Simulation summary

crystal  symmetry  theory  result
PtCo2Zr8  No. 12  r2SCAN  zirconium 4d occupation number per atom 3.1; Zr 4d-band center vs. EF (occupied states) -1.93 eV; cobalt 3d occupation number per atom 7.9; Co 3d-band center vs. EF (occupied states) -2.15 eV; platinum 5d occupation number per atom 8.9; Pt 5d-band center vs. EF (occupied states) -4.37 eV
IrZr3S  No. 63  r2SCAN  zirconium 4d occupation number per atom 3.1; Zr 4d-band center vs. EF (occupied states) -2.59 eV; iridium 5d occupation number per atom 7.9; Ir 5d-band center vs. EF (occupied states) -3.38 eV; sulfur 3p occupation number per atom 4.5; S 3p-band center vs. EF (occupied states) -5.91 eV
Cu6TiTaS8  P-4m2  r2SCAN  copper 3d occupation number per atom 9.6; Cu 3d-band center vs. EF (occupied states) -2.01 eV; titanium 3d occupation number per atom 3.0; Ti 3d-band center vs. EF (occupied states) -2.42 eV; tantalum 5d occupation number per atom 4.0; sulfur 3p occupation number per atom 4.7
GaPt3Ti  No. 15  r2SCAN  gallium 4p occupation number per atom 2.5; Ga 4p-band center vs. EF (occupied states) -4.41 eV
Al5Pd2La  No. 71  r2SCAN  aluminum 3p occupation number per atom 2.1; Al 3p-band center vs. EF (occupied states) -3.44 eV
KRb3Cs4Br8  No. 166  r2SCAN+rVV10  bromine 4p occupation number per atom 5.8; Br 4p-band center vs. VBM (occupied states) -0.34 eV
WScMnO6  No. 102  r2SCAN+U  oxygen 2p occupation number per atom 4.9; O 2p-band center vs. VBM (occupied states) -3.53 eV
ReH2Br6  No. 14  r2SCAN+rVV10  rhenium 5d occupation number per atom 5.2; Re 5d-band center vs. VBM (occupied states) -2.86 eV; hydrogen 1s occupation number per atom 0.6; H 1s-band center vs. VBM (occupied states) -6.25 eV; bromine 4p occupation number per atom 5.2; Br 4p-band center vs. VBM (occupied states) -2.64 eV
KFe3H4P3O12F2  No. 15  r2SCAN+U  potassium 3p occupation number per atom 6.0; K 3p-band center vs. VBM (occupied states) -13.15 eV; iron 3d occupation number per atom 6.2; Fe 3d-band center vs. VBM (occupied states) -3.35 eV; hydrogen 1s occupation number per atom 0.4; H 1s-band center vs. VBM (occupied states) -9.51 eV
NaLaCr2O8  I-4m2  r2SCAN  oxygen 2p occupation number per atom 4.7; O 2p-band center vs. VBM (occupied states) -1.89 eV
VNbCu6Se8  No. 111  r2SCAN  copper 3d occupation number per atom 9.7; Cu 3d-band center vs. VBM (occupied states) -2.39 eV; niobium 4d occupation number per atom 4.2; Nb 4d-band center vs. VBM (occupied states) -3.27 eV; vanadium 3d occupation number per atom 3.9; V 3d-band center vs. VBM (occupied states) -2.48 eV
BaTl2I4  No. 65  r2SCAN+rVV10  thallium 6s occupation number per atom 2.0; Tl 6s-band center vs. VBM (occupied states) -4.29 eV; thallium 6p occupation number per atom 1.0; barium 5p occupation number per atom 6.0; Ba 5p-band center vs. VBM (occupied states) -12.91 eV; iodine 5p occupation number per atom 5.5
La3PTe2  C2/m  r2SCAN+rVV10  lanthanum 5d occupation number per atom 2.1; lanthanum 4f occupation number per atom 0.2; La 4f-band center vs. EF (occupied states) -2.28 eV; phosphorus 3p occupation number per atom 3.8; P 3p-band center vs. EF (occupied states) -2.75 eV; tellurium 5s occupation number per atom 1.6
NaCmMo2O8  I-4  r2SCAN  oxygen 2p occupation number per atom 4.8; O 2p-band center vs. VBM (occupied states) -2.52 eV
Sn2YTe4  No. 63  r2SCAN+rVV10  yttrium 4d occupation number per atom 1.9; tin 5s occupation number per atom 1.8; Sn 5s-band center vs. EF (occupied states) -6.33 eV; tin 5p occupation number per atom 2.0; tellurium 5s occupation number per atom 1.8; Te 5s-band center vs. EF (occupied states) -11.17 eV
Al9Ga2La3  No. 71  r2SCAN  lanthanum 5d occupation number per atom 2.4; La 5d-band center vs. EF (occupied states) -2.44 eV; lanthanum 4f occupation number per atom 0.2; La 4f-band center vs. EF (occupied states) -1.54 eV; gallium 4s occupation number per atom 1.1; Ga 4s-band center vs. EF (occupied states) -6.58 eV